HSE06 gives a slab cut parallel to the (010) plane of YPd$_{6}$Zn$_{5}$ (about 12 Å thick ({110} on the underlying tetragonal axes), with Ni for the outermost Pd) a density of states within about 0.2 eV of the Fermi level of 0.340 states/eV per atom.
vdW-DF3-opt2 predicts that the (0001) surface of Ag4CuS2 in R-3m (7.1 Å film) has a density of states within about 0.2 eV of the Fermi level of 0.452 states/eV per atom.
PBEsol predicts that the (110) surface of HfPdCuGa in F-43m (8.8 Å film) has a density of states within about 0.2 eV of the Fermi level of 0.631 states/eV per atom.
HSEsol gives the (1 1 0) facet of tetragonal Ir$_{2}$CoZn in P4mm (3.8 Å film) a density of states within about 0.2 eV of the Fermi level of 0.371 states/eV per atom, a spin polarisation near the Fermi level of -41.10 % and a largest spin moment on one atom of 2.003 μB.
HSE12s gives rock-salt indium(II) selenide a density of states within about 0.2 eV of the Fermi level of 0.458 states/eV per atom and a mean Fermi velocity of 8.940 10⁵ m/s.
BEEF-vdW predicts that the (1 0 0) facet of orthorhombic La$_{3}$Cu in Imm2 (3.6 Å film) has a density of states within about 0.2 eV of the Fermi level of 1.834 states/eV per atom.
r²SCAN predicts that the (1 1 0) facet of tetragonal Ag$_{3}$Cu$_{2}$ in I4/mmm (5.9 Å film) (remark: doubtful) has a density of states within about 0.2 eV of the Fermi level of 0.325 states/eV per atom.
PBEsol gives Fe2Co4CGe2 in I4/mmm a density of states within about 0.2 eV of the Fermi level of 0.846 states/eV per atom, a shear modulus (Hill average) of 134.1 GPa, a Young's modulus (Hill average) of 343.3 GPa, an elastic constant C11 of 450.2 GPa, an elastic constant C12 of 160.9 GPa and an elastic constant C13 of 170.1 GPa.
HSE06 gives trigonal BaSbAs in P3m1 a density of states within about 0.2 eV of the Fermi level of 0.149 states/eV per atom.
r²SCAN gives the (1 0 0) facet of monoclinic Mg$_{8}$In$_{3}$ in C2/m (9.6 Å film) (remark: doubtful) a density of states within about 0.2 eV of the Fermi level of 0.530 states/eV per atom.
LDA predicts that the (1 0 0) facet of monoclinic Au$_{3}$Ag$_{2}$In$_{2}$ in C2/m (11.8 Å film) has a density of states within about 0.2 eV of the Fermi level of 0.278 states/eV per atom.
HSE06 predicts that a slab cut parallel to the (100) plane of MnPd$_{2}$Ga (about 8 Å thick ({110} on the underlying tetragonal axes), with Al for the outermost Ga) (remark: doubtful) has a density of states within about 0.2 eV of the Fermi level of 0.309 states/eV per atom and a spin polarisation near the Fermi level of -6.51 %.
r²SCAN gives a slab cut parallel to the (001) plane of BaSnBi$_{2}$ (about 9 Å thick (on the ordered crystal's own axes), with P for the outermost Bi) (remark: doubtful: the cells may differ in a second way, such as a distortion that only some of them made, so their differences needn't come from the stated change) a density of states within about 0.2 eV of the Fermi level of 0.534 states/eV per atom.
WC gives the (1 0 1) facet of tetragonal NbAu$_{2}$Zn$_{3}$ in P4/mmm (5.5 Å film) a density of states within about 0.2 eV of the Fermi level of 0.574 states/eV per atom.
WC predicts that the (1 0 0) facet of tetragonal Ni$_{2}$HfGe$_{2}$ in P4/nmm (5.6 Å film) has a density of states within about 0.2 eV of the Fermi level of 0.739 states/eV per atom.
HSE06 predicts that the (1 1 0) facet of cubic TiRuRhIn in F-43m (4.4 Å film) has a density of states within about 0.2 eV of the Fermi level of 0.369 states/eV per atom.
HSE06 predicts that the (10-10) surface of Sc6MoAs2 in P-62m (18.8 Å film) has a density of states within about 0.2 eV of the Fermi level of 0.432 states/eV per atom.
PBEsol predicts that the (001) surface of SrPd4Si2 in P42/mnm (7.5 Å film) has a density of states within about 0.2 eV of the Fermi level of 0.472 states/eV per atom.
r²SCAN gives the (0 1 0) facet of monoclinic Mo$_{2}$SiGe$_{3}$ in Cm (6.5 Å film) a density of states within about 0.2 eV of the Fermi level of 0.692 states/eV per atom.
HSE06 gives the (1 0 0) facet of tetragonal SrMgHfPt$_{2}$ in I-4m2 (4.3 Å film) (remark: doubtful) a density of states within about 0.2 eV of the Fermi level of 0.749 states/eV per atom.
HSE06 gives a slab cut parallel to the (001) plane of La$_{2}$Rh$_{2}$Zn (about 12 Å thick (on the ordered crystal's own axes), with Cu for the outermost Rh) a density of states within about 0.2 eV of the Fermi level of 0.551 states/eV per atom.
optB86b-vdW gives a (001) film of Sc2TaNbGe2 (about 15 Å thick) a density of states within about 0.2 eV of the Fermi level of 0.876 states/eV per atom.
r²SCAN gives the (11-20) facet of hexagonal NbPtGe in P-6m2 (8.6 Å film) a density of states within about 0.2 eV of the Fermi level of 0.520 states/eV per atom.
LDA predicts that the (0 0 1) facet of tetragonal ScMnGe in P4/nmm (13.4 Å film) has a density of states within about 0.2 eV of the Fermi level of 0.578 states/eV per atom, a spin polarisation near the Fermi level of -32.90 % and a largest spin moment on one atom of 2.306 μB.